Calculated properties

Task: estimate the vdW-DF-cx result for Au5Ga2Sn2 [P-1, No. 2].
Answer: DOS near E_F (about ±0.4 eV) 0.341 states/eV per atom

Q: What does GGA-PBEsol give for Sn on the Ti site (SnTi) in HfGa2-type TiAl2 (1 of 8 replaced)?
A: The DOS near E_F (about ±0.4 eV) is 0.531 states/eV per atom.